{"formula": "gaseous Ir(acac)", "case": "name: (acetylacetonato)iridium", "xc": "G0W0@ωB97X-D3(BJ)//ωB97X-D3(BJ)", "remark": "not checked against measurements", "ionization energy of occupied level 13, counted from the highest, degenerate levels grouped [eV]": 14.9, "ionization energy of occupied level 14, counted from the highest, degenerate levels grouped [eV]": 15.1, "ionization energy of occupied level 15, counted from the highest, degenerate levels grouped [eV]": 15.4, "ionization energy of occupied level 16, counted from the highest, degenerate levels grouped [eV]": 16.4, "ionization energy of occupied level 17, counted from the highest, degenerate levels grouped [eV]": 17.1, "ionization energy of occupied level 18, counted from the highest, degenerate levels grouped [eV]": 18.4}
{"formula": "the aqueous oxidation of the Si-Ge bond of SiH3-GeH3 (a cluster model of SiGe) by H2O2 with NH3", "case": "3 further explicit waters, etchant at 1 mol/L, its parts already together, an alternative to the lowest path found, multistep oxidation", "xc": "ωB97M-V/SMD//B3LYP-D4", "remark": "this method missed its lab check; the vibrations don't confirm a saddle; ωB97M-V's barriers for Ge and SiGe are far above those from measured etch rates", "overall free-energy barrier ΔG‡ (25 °C, largest climb from the reactants or any earlier minimum) [kJ/mol]": 96.7}
{"formula": "bare (-111) surface of monoclinic ZrO₂", "case": "ligand transfer O* + TiF4 → O-TiF3* + F*, which hands F to a top Zr atom (originally bonded to 6 O), 1.33 nm² slab cell", "xc": "HSE06-D3(BJ)//r2SCAN+rVV10", "remark": "not checked against measurements", "energy of adsorption before the reaction step (negative if bound) [eV]": -2.94, "reaction energy with the separated reactants as the zero of energy [eV]": -2.82}
{"formula": "HfZrO₄", "sg": "#7", "case": "fluorine–lanthanum complex (FO–LaZr), polar orthorhombic phase, Hf and Zr in alternate (001) planes, charge +1, spin 1/2, on the O site with 2 Hf and 1 Zr at a mean 2.11 Å, about C1 symmetry, nucleus: O with 1 O at 2.07 Å, 1 Hf at 2.09 Å, 1 Zr at 2.12 Å and 1 La at 2.32 Å, with the most spin", "xc": "PBEsol on HSE06 geometries", "remark": "a lower, rearranged state exists", "isotropic ¹⁷O hyperfine constant A_iso [MHz]": -39.4, "¹⁷O anisotropic HFCC A_aniso (A∥ = A_iso + 2A_aniso) [MHz]": -69.7, "¹⁷O quadrupole coupling constant [MHz]": -6.77, "Voronoi spin population of the atom [electrons]": 0.436}
{"formula": "non-crystalline In-Ga oxide of metal composition In:Ga = 1:5", "case": "O atom (bonded to 3 Ga; 3.84 Å from the defect) at an O vacancy (charge +2; the missing O was bonded to 1 In and 2 Ga; nearest metals Ga at 2.4 Å, Ga at 2.6 Å, In at 2.6 Å, In at 3.0 Å and Ga at 3.1 Å)", "xc": "LAK on r2SCAN geometries", "remark": "such values missed their lab check; a learned potential made the glass; includes a lasting rearrangement of the glass", "oxygen-17 quadrupolar coupling C_Q [MHz]": 3.81}
{"formula": "non-crystalline In-Ga oxide of metal composition In:Ga = 1:1", "case": "20 O atoms (those within 4 Å of the defect) at an O vacancy with one H 3.7 Å away (charge -1; as H on metal; the missing O was bonded to 1 In and 2 Ga; the metals nearest to the vacant site are In at 1.5 Å, In at 2.0 Å, In at 2.4 Å, In at 3.3 Å and Ga at 3.3 Å)", "xc": "DFT (r2SCAN)", "remark": "not checked against measurements; a learned potential made the glass; it may ionize in a larger cell; metals trap two of the electrons, and in HSE06 such forms are almost never as stable as charge +1; without the cell's charged background, about 0.2 eV higher per unit of positive charge", "average initial-state O 1s BE shift vs. the same atoms in the defect-free cell [eV]": -0.07}
{"formula": "reaction of RuCl₄ with SiHCl₃ to form Ru(SiCl₃)Cl₃ and HCl in the gas phase", "xc": "PBE0-D3(BJ)//ωB97X-D3(BJ)", "remark": "not checked against measurements; a ground state's spin is unsure", "ΔH_rxn at 298 K [kJ/mol]": -52.5}
{"formula": "α-cristobalite SiO₂(101) surface with 4.9 single silanol groups per nm²", "case": "band of the antisymmetric C-H stretch of CH3 bonded to O (6 modes per cell) at the reacting site before the step O-Hf(OMe)3* + H2S → O-Hf(OMe)2(SH)* + MeOH (earlier: Hf(OMe)4 monomer binds at O-H and loses OMe as MeOH), 1.6 nm² per periodic cell", "xc": "r2SCAN+rVV10", "remark": "such values missed their lab check in r2SCAN+rVV10", "harmonic vibrational frequency of the band's lowest mode [cm-1]": 3053, "upper end of the band's harmonic frequency range [cm-1]": 3075}